We ran PBE on Ba1 O6 Sr1 Zr2 in P4/mmm (remark: doubtful) and found that its hole effective mass m_h* harmonically averaged over directions is 1.214 m₀. When GeSc2Se2Te2 in Imm2 is calculated with RPBE (remark: doubtful), the hole effective mass m_h* harmonically averaged over directions is 0.289 m₀. When Al2 As2 Ga1 P1 in Cm is calculated with PBEsol, the hole effective mass m_h* harmonically averaged over directions is 0.222 m₀. When Ruddlesden-Popper Sr2ZrO4 in I4/mmm (-1.6% uniaxial strain along [001]) is calculated with PBEsol, the hole effective mass m_h* harmonically averaged over directions is 1.501 m₀, the strain energy per atom is 2.667 meV per atom and the uniaxial tensile stress (negative in compression) is -3.443 GPa. We ran GFN1-xTB (tight binding) on a sheet of Mo2S3Se (-1.5% uniaxial strain along a shortest lattice vector) and found that its hole effective mass m_h* harmonically averaged over directions is 1.384 m₀, its strain energy per atom is 1.775 meV per atom and its in-plane uniaxial stress (+ tensile, − compressive) is -1.233 N/m. We ran LDA on In1 N4 Sc3 in Cmmm (-1.2% biaxial strain in the (001) plane) and found that its hole effective mass m_h* harmonically averaged over directions is 0.376 m₀, its strain energy per atom is 4.625 meV per atom and its direction-averaged in-plane stress σ_ip (positive for tension) is -5.777 GPa. When Cl3 Cu4 I1 in P-43m (-2% biaxial strain in the (111) plane) is calculated with PBEsol, the hole effective mass m_h* harmonically averaged over directions is 0.593 m₀, the strain energy per atom is 3.973 meV per atom and the direction-averaged in-plane stress σ_ip (positive for tension) is -1.413 GPa. When a sheet of CuSbBr4 is calculated with PBEsol, the hole effective mass m_h* harmonically averaged over directions is 0.941 m₀. We ran PBE on Ba1 Hf1 O6 Pb1 Sr1 in F-43m (remark: doubtful) and found that its hole effective mass m_h* harmonically averaged over directions is 1.300 m₀. We ran PBEsol on karrooite (magnesium dititanate) in Cmcm (-1% biaxial strain in the (100) plane) (remark: doubtful) and found that its hole effective mass m_h* harmonically averaged over directions is 1.013 m₀. We ran rSCAN on Ge1 O8 Si2 Sn1 in Imm2 and found that its hole effective mass m_h* harmonically averaged over directions is 1.371 m₀. We ran r2SCAN on Ba2 O6 Pb1 Ti1 in Pmm2 (-2.4% uniaxial strain along [100]) (remark: doubtful) and found that its hole effective mass m_h* harmonically averaged over directions is 2.193 m₀. When InGaAlP3 in P3m1 is calculated with PW91, the hole effective mass m_h* harmonically averaged over directions is 0.236 m₀. When Ge1 O4 Si1 in P2_1 (-0.8% biaxial strain in the (001) plane) is calculated with PBEsol, the hole effective mass m_h* harmonically averaged over directions is 2.622 m₀, the strain energy per atom is 0.555 meV per atom and the direction-averaged in-plane stress σ_ip (positive for tension) is -0.368 GPa. When Ge1 O6 Si2 in C222 is calculated with PBEsol (remark: doubtful), the hole effective mass m_h* harmonically averaged over directions is 2.721 m₀. When Hf1 O8 Si1 Zn4 in I-4 is calculated with PBE (remark: doubtful), the hole effective mass m_h* harmonically averaged over directions is 3.579 m₀.